{"formula": "β1-F6K2Th", "case": "conduction electrons", "xc": "r²SCAN+SOC", "remark": "The electrons are so heavy that they may hop rather than move in bands, which the calculation assumes", "thermoelectric power (TEP) at 600 K with doping of 1e+18 per cubic centimetre [μV K⁻¹]": -816, "thermoelectric power (TEP) at 600 K with doping of 1e+19 per cubic centimetre [μV K⁻¹]": -618, "thermoelectric power (TEP) at 600 K with doping of 1e+20 per cubic centimetre [μV K⁻¹]": -420, "thermoelectric power (TEP) at 600 K with doping of 1e+21 per cubic centimetre [μV K⁻¹]": -221}
{"formula": "rhombohedral CsPt2Se3", "sg": "R-3m, No. 166", "case": "conduction electrons", "xc": "HSE06+SOC", "thermoelectric power (TEP) at 600 K with doping of 1e+18 per cubic centimetre [μV K⁻¹]": -583, "thermoelectric power (TEP) at 600 K with doping of 1e+19 per cubic centimetre [μV K⁻¹]": -385, "thermoelectric power (TEP) at 600 K with doping of 1e+20 per cubic centimetre [μV K⁻¹]": -198, "thermoelectric power (TEP) at 600 K with doping of 1e+21 per cubic centimetre [μV K⁻¹]": -57}
{"formula": "HgIn4As4Se", "sg": "R3m", "case": "electrons", "xc": "HSE06+SOC", "thermoelectric power (TEP) at 600 K with doping of 1e+18 per cubic centimetre [μV K⁻¹]": -151, "thermoelectric power (TEP) at 600 K with doping of 1e+19 per cubic centimetre [μV K⁻¹]": -66}
{"formula": "YBiO4", "sg": "P2/c", "case": "holes", "xc": "r²SCAN+SOC", "remark": "The undoped crystal's own electrons and holes change the coefficient by 10 μV/K or more up to 10¹⁸ per cm³ at 900 K, and the second set's often at heavier doping and lower temperature too. Those values hang on the gap, and on giving electrons and holes the same relaxation time. r2SCAN usually makes a gap too narrow. HSE06 gives these bands a gap of 2.20 eV", "thermoelectric power (TEP) at 600 K with doping of 1e+18 per cubic centimetre [μV K⁻¹]": 751, "thermoelectric power (TEP) at 600 K with doping of 1e+19 per cubic centimetre [μV K⁻¹]": 552, "thermoelectric power (TEP) at 600 K with doping of 1e+20 per cubic centimetre [μV K⁻¹]": 355, "thermoelectric power (TEP) at 600 K with doping of 1e+21 per cubic centimetre [μV K⁻¹]": 169}
{"formula": "Sr3W2O9", "sg": "R-3c", "case": "holes", "xc": "HSE06+SOC", "thermoelectric power (TEP) at 600 K with doping of 1e+18 per cubic centimetre [μV K⁻¹]": 702, "thermoelectric power (TEP) at 600 K with doping of 1e+19 per cubic centimetre [μV K⁻¹]": 504, "thermoelectric power (TEP) at 600 K with doping of 1e+20 per cubic centimetre [μV K⁻¹]": 307, "thermoelectric power (TEP) at 600 K with doping of 1e+21 per cubic centimetre [μV K⁻¹]": 120}
{"formula": "tetragonal CrCu2S4", "sg": "I-42m, No. 121", "case": "conduction electrons", "xc": "HSE06+SOC", "thermoelectric power (TEP) at 600 K with doping of 1e+18 per cubic centimetre [μV K⁻¹]": -745, "thermoelectric power (TEP) at 600 K with doping of 1e+19 per cubic centimetre [μV K⁻¹]": -547, "thermoelectric power (TEP) at 600 K with doping of 1e+20 per cubic centimetre [μV K⁻¹]": -354, "thermoelectric power (TEP) at 600 K with doping of 1e+21 per cubic centimetre [μV K⁻¹]": -186}
{"formula": "Na2CdCl4", "sg": "Pbam", "case": "holes", "xc": "r²SCAN+SOC", "thermoelectric power (TEP) at 600 K with doping of 1e+18 per cubic centimetre [μV K⁻¹]": 815, "thermoelectric power (TEP) at 600 K with doping of 1e+19 per cubic centimetre [μV K⁻¹]": 617, "thermoelectric power (TEP) at 600 K with doping of 1e+20 per cubic centimetre [μV K⁻¹]": 419, "thermoelectric power (TEP) at 600 K with doping of 1e+21 per cubic centimetre [μV K⁻¹]": 222}
{"formula": "monoclinic CdSeTeZn", "sg": "Cc, No. 9", "case": "free holes", "xc": "HSE06+SOC", "thermoelectric power (TEP) at 600 K with doping of 1e+18 per cubic centimetre [μV K⁻¹]": 555, "thermoelectric power (TEP) at 600 K with doping of 1e+19 per cubic centimetre [μV K⁻¹]": 361, "thermoelectric power (TEP) at 600 K with doping of 1e+20 per cubic centimetre [μV K⁻¹]": 190, "thermoelectric power (TEP) at 600 K with doping of 1e+21 per cubic centimetre [μV K⁻¹]": 71}